Simulation summary

Crystal, Space group, Functional, Remark, Formation energy [eV per atom], experimental value
InGa₂Sb₃, "Cmc2₁, #36", DFT-LDA, doubtful: it includes the strain energy of another functional's geometry, -0.11, -
La₂GaSi₃, "Pmm2, #25", GGA-PBEsol, -, -0.73, -
CaSO₄, "I4₁/amd, #141", r2SCAN meta-GGA, -, -2.42, "CaSO4 (Cmcm): formation enthalpy = -1434.5 kJ/mol (298 K, anhydrous)"
TiVGe, "P4/nmm, #129", TPSS, doubtful: it includes the strain energy of another functional's geometry, -0.63, -
Y3BiO2S4, Cm, r2SCAN meta-GGA, -, -2.36, -
Cs₂Ag₂HfS₄, "C222, #21", HSE06 hybrid DFT, -, -1.19, -
SrMgS2O8, P-3m1, r2SCAN+D3(BJ), doubtful: it includes the strain energy of another functional's geometry, -2.36, -
Fr₂CdH₄, "I4/mmm, #139", r2SCAN meta-GGA, -, -0.12, -